Within CCSD(T) on pairs of molecules (with Hartree-Fock, MP2 and D4 for the rest), orthorhombic iodine is found to have an E_latt from CCSD(T) of 67.0 kJ/mol.